Calculated properties

| formula | method | W_sep [J/m2] | shortest interatomic distance across the interface [Å] | interfacial dipole energy [eV] |
|---|---|---|---|---|
| Cs2TeCl6(111) covered by YVO4(100) | r²SCAN+rVV10 | 0.487 | 2.89 | 1.26 |